DFT results

ωB97M-V//ωB97X-D3(BJ) run on the gas-phase dissociation AsO2H → As(O)H + O (remark: not checked against measurements) finished: bond dissociation energy at 0 K = 3.45 eV
ωB97X-D3(BJ) run on gaseous ScCl3(NH3)⁺, doublet, cation of: amminetrichloroscandium finished: minimum center–ligand bond length r(Sc–Cl) = 2.221 Å, longest center-to-ligand Sc–Cl distance = 2.372 Å, distance between the scandium and nitrogen atoms = 2.244 Å, minimum Cl-Sc-Cl angle = 68 deg, largest Cl–Sc–Cl bond angle = 128 deg, smallest angle subtended at scandium by its chlorine and nitrogen neighbours = 107 deg
harmonic transition-state theory on optB88-vdW//rev-vdW-DF2 run on Ta(NH3)F2(ads) → Ta(NH2)F2(ads) + H(ads) on ε-TaN(10-11) (N termination) (remark: the same calculation in rev-vdW-DF2 missed its lab check on barriers) finished: log10 of the forward rate constant in s⁻¹ at 200 °C = 6.2, log10 of the forward rate constant in s⁻¹ at 300 °C = 7.3, log10 of the forward rate constant in s⁻¹ at 400 °C = 8.1, log10(k_rev/s⁻¹) at 300 °C, per site at unit coverages = -5.6
r2SCAN with HSE06 band edges + a hydrogenic model with r2SCAN's band mass run on wurtzite ZnO (P63mc), C on Zn's site (remark: the host's gap may be too narrow) finished: transition level ε(2+/+) measured from the VBM = 2.41 eV, transition level ε(2+/+) measured down from the CBM = 0.13 eV, transition level ε(+/0) measured from the VBM = 2.51 eV, donor ionization energy (+/0) = 0.03 eV
harmonic transition-state theory on r2SCAN+rVV10//rev-vdW-DF2 run on AlH2(CH3)* decomposition to AlH2* + CH3* on an Al-terminated γ-TiAl(110) slab (remark: the same calculation in rev-vdW-DF2 missed its lab check on barriers; the slab's lower magnetic state isn't used) finished: log10 of the forward rate constant in s⁻¹ at 200 °C = 1.8, log10 of the forward rate constant in s⁻¹ at 300 °C = 3.6, log10 of the forward rate constant in s⁻¹ at 400 °C = 4.9, log10(k_rev/s⁻¹) at 300 °C, per site at unit coverages = 8.6, log10 of the reactive sticking probability at 300 °C = 0.0
scalar-relativistic ωB97M-V run on neutral Al atom interacting with a neutral Zr atom in vacuum, lowest electronic state found, spin-unrestricted (remark: unlike r2SCAN's) finished: net number of unpaired electrons at 1.1 Å = 1
r²SCAN run on amorphous oxide of In and Zn in the atomic ratio 1:5, O atom (bonded to 4 Zn; 3.43 Å from the defect) (the higher in shift of 2 such) at an O vacancy (charge +2; the missing O was bonded to 4 Zn; nearest metals Zn at 1.9 Å, Zn at 2.0 Å, Zn at 2.1 Å, Zn at 2.5 Å and Zn at 2.9 Å) (remark: not checked against measurements; a learned potential made the glass; without the cell's charged background, about 0.2 eV higher per unit of positive charge; with the core hole its sign may differ) finished: ΔE_B(O 1s, initial state) with respect to the pristine-film O average = 0.43 eV, change in the atom's initial-state O 1s binding energy on introducing the defect = 0.18 eV
scalar-relativistic PBE0 run on neutral Li atom interacting with a neutral Mn atom in vacuum, lowest electronic state found, head-on collision, by centre-of-mass energy (remark: not checked against measurements) finished: distance of closest approach at 1000 eV = 0.2584 Å, distance of closest approach at 3000 eV = 0.1468 Å
ωB97X-D3(BJ) run on gaseous LaS⁻, singlet, anion of: lanthanum monosulfide finished: zero-point vibrational energy = 0.028 eV, vibrational constant ω_e = 451 cm⁻¹
a collision-limit estimate on r2SCAN-D4//PBE0-D3(BJ) run on gas-phase reaction Pb(NEtMe)4 → Pb(NEtMe)3 + NEtMe (remark: not checked against measurements; at the collision or kT/h limit) finished: maximum possible log10 k∞ at 200 °C, k∞ in s⁻¹ = 13.0, maximum possible log10 k∞ at 300 °C, k∞ in s⁻¹ = 13.1, maximum possible log10 k∞ at 400 °C, k∞ in s⁻¹ = 13.1
r²SCAN run on N on O's site in amorphous In-Ga-Zn oxide (In:Ga:Zn = 2:1:3), at an O site originally bonded to Ga at 1.87 Å, Zn at 1.97 Å, Zn at 2.02 Å, Zn at 2.20 Å (remark: a learned potential made the glass; not checked against measurements, and a related check on crystals missed; one site in one model) finished: incorporation energy of ½N2 into the O vacancy (initial charge 0, final charge -1, Fermi energy at the CBM, negative if exothermic) = 0.40 eV, incorporation energy of ½N2 into the O vacancy (initial charge +2, final charge -1, Fermi energy at the CBM, negative if exothermic) = 1.53 eV
DD-PBE0 on HSE06 geometries run on gallium arsenide GaAs, hydrogen interstitial, charge 0, spin 1/2, about C3v symmetry, nucleus: As with 4 Ga at 2.44 to 2.45 Å, 8.54 Å from the atom with the most spin, mean of 3 alike (remark: this charge is never the stable one; the isotropic part lacks core polarization) finished: isotropic part of the ⁷⁵As hyperfine interaction = 53.0 MHz, ⁷⁵As anisotropic HFCC (A∥ − A_iso)/2 = 2.83 MHz
B2GP-PLYP-D3(BJ)//ωB97X-D3(BJ) run on gas-phase dissociative ionization e⁻ + TiF2(NMe2) → TiF2⁺ + NMe2 + 2 e⁻ (remark: not checked against measurements) finished: 0 K thermochemical threshold energy = 11.61 eV
ωB97M-V/SMD//B3LYP-D4 run on Ga-N bond breaking by H2O in the water-solvated GaCl2(H2O)-NH2 cluster model of GaN, 3 further explicit waters, in pure water, hydrolysis (remark: this method missed its lab check; includes the metal's uptake of water; the metal may hold too few waters) finished: ΔE_el(separated reactants → reactant complex) = -35.0 kJ mol⁻¹, transition-state electronic energy for Ga–N bond cleavage relative to separated reactants = 9.3 kJ mol⁻¹, E_el(product complex) − E_el(separated reactants) = -45.0 kJ mol⁻¹
LAK with a full core hole on r2SCAN geometries run on In2O3 in the amorphous state, mean spectrum of 8 random O atoms, defect-free, quenched sample 1, 1 eV broadening, energy scale calibrated to ZnO's measured peak (remark: such values missed their lab check; a learned potential made the glass) finished: E_onset (O K-edge, σ = 0.25 Mb) = 531.59 eV, O K-edge XAS centroid (528–548 eV) = 538.10 eV, O K-edge NEXAFS peak position (1st of 2) = 533.5 eV, O K-edge photoabsorption peak location (no. 2 of 2) = 537.9 eV
r2SCAN molecular dynamics run on adsorbate-free W(100), one impact of a neutral 8 eV He atom, incident along the normal, on a line that passes 1.41 Å from W at the top and 1.74 Å from W at the top, slab at 0 K (remark: not checked against measurements; one trajectory, not a mean) finished: polar exit angle θ_f of scattered He, measured from the normal = 29 deg, angle between the incident and final velocities of the scattered He = 151 deg
ωB97M-V//ωB97X-D3(BJ) run on gas-phase dissociative ionization e⁻ + AlMe(OtBu) → AlMe⁺ + OtBu + 2 e⁻ (remark: not checked against measurements) finished: 0 K thermochemical threshold energy = 11.02 eV
r²SCAN run on amorphous In-Zn oxide (In:Zn = 1:1), O atom (bonded to 2 In and 2 Zn; 3.54 Å from the defect) at an O vacancy (charge +2; the missing O was bonded to 3 In and 2 Zn; nearest metals In at 2.0 Å, In at 2.4 Å, Zn at 2.5 Å, Zn at 2.7 Å and In at 2.7 Å) (remark: such values missed their lab check; a learned potential made the glass) finished: ¹⁷O C_Q = -2.15 MHz, quadrupole asymmetry parameter η = 0.76
scalar-relativistic r2SCAN run on an isolated pair of neutral Ge and Re atoms, lowest electronic state found, positive if the Re end is positive finished: electric dipole moment at an internuclear distance of 1.4 Å = -0.25 D, electric dipole moment at an internuclear distance of 1.5 Å = -0.08 D, electric dipole moment at an internuclear distance of 1.6 Å = 1.21 D, electric dipole moment at an internuclear distance of 1.8 Å = 1.79 D, electric dipole moment at an internuclear distance of 2 Å = 1.97 D, electric dipole moment at an internuclear distance of 2.2 Å = 2.00 D
PBE0-D3(BJ)//ωB97X-D3(BJ) run on gas-phase dissociative electron attachment e⁻ + tBuF → tBu⁻ + F, parent molecule: tert-butyl fluoride (remark: not checked against measurements) finished: 0 K thermochemical threshold energy = 4.99 eV
transition-state theory on optB88-vdW//r2SCAN+rVV10 run on (0001)-oriented hexagonal La2O3 with a hydroxyl-terminated surface carrying 10.0 OH sites per nm², reaction O-H* + SiMe3(NMe2) → O-SiMe3* + HNMe2 (SiMe3(NMe2) = (dimethylamino)trimethylsilane), 1.20 nm² cell, gas at 10 Pa (remark: r2SCAN+rVV10 missed its lab check on sticking probabilities; the slab has a lower form; the surface has many forms, and lower ones may exist) finished: Arrhenius activation energy of the reaction from the adsorbed state at 250 °C = 1.04 eV, base-10 logarithm of the unimolecular rate constant from the adsorbed state in s⁻¹ at 250 °C = 0.6, base-10 logarithm of the reverse rate coefficient in s⁻¹ at 250 °C = -9.0, log10 of the reaction probability per impingement at T = 250 °C = -9.9
GGA-PBEsol run on Y-doped, O-deficient Pca2_1 Hf0.5Zr0.5O2 with Y on 6.25% of cation sites and O vacancies on 1.56% (charge-compensating) plus 1.56% (uncompensated) of the O sites, stress-free, one quasi-random Hf15Zr15Y2O62 cell, single domain, axis 1 the long one and 3 along the polarization as counted from fluorite (remark: not checked against measurements) finished: piezoelectric tensor element e33 = -1.49 C m⁻², piezoelectric tensor element e31 = -1.21 C m⁻², piezoelectric tensor element e32 = -1.49 C m⁻², piezoelectric tensor element e15 = -0.20 C m⁻², piezoelectric tensor element e24 = 0.61 C m⁻²
PBE0-D3(BJ)//ωB97X-D3(BJ) run on gas-phase dissociation YH(OMe)2 → Y(OMe)2 + H (remark: not checked against measurements) finished: bond dissociation energy at 0 K = 2.75 eV
GGA-PBEsol run on Ca and Si co-doped wurtzite AlN (8.33% and 8.33% of cation sites, respectively), (0001) film at -1% biaxial strain, one quasi-random Al40Ca4Si4N48 cell, uniform polarization reversal through the layered hexagonal structure (remark: the same calculation in r2SCAN+rVV10 missed its lab check; real films switch at far lower fields) finished: intrinsic coercive field from the maximum slope of the switching path, forward = 41.7 MV/cm, ideal coercive field from the steepest point of the switching energy profile, backward = 42.4 MV/cm